- W (Im-3m), randomly placed Sn atoms on W sites, 6.0 per 100 lattice sites: PBEsol d_min(Sn–Sn) 2.86 Å, smallest separation between any tin atom and its nearest tungsten neighbour 2.71 Å, d_min(W–W) 2.60 Å